Computed values

| compound | symmetry | method | mean linear thermal expansion at 300 K by a learned potential [10⁻⁶/K] | mean linear thermal expansion from 300 to 1000 K by a learned potential [10⁻⁶/K] | mean Grüneisen parameter at 300 K by a learned potential | thermal pressure coefficient at 300 K by a learned potential [MPa/K] | thermal expansion along a at 300 K by a learned potential [10⁻⁶/K] | thermal expansion along b at 300 K by a learned potential [10⁻⁶/K] |
|---|---|---|---|---|---|---|---|---|
| chalcopyrite N₂SiZn | - | a learned potential, quasi-harmonic to first order, on a structure that the potential relaxed and DFT didn't | 3.8 | 5.4 | 0.96 | 2.42 | 5.5 | 5.5 |
| CuGaNiSc | F-43m | a learned potential, quasi-harmonic to first order, on a structure that the potential relaxed and DFT didn't | 16.0 | 16.6 | 2.16 | 5.98 | 16.0 | 16.0 |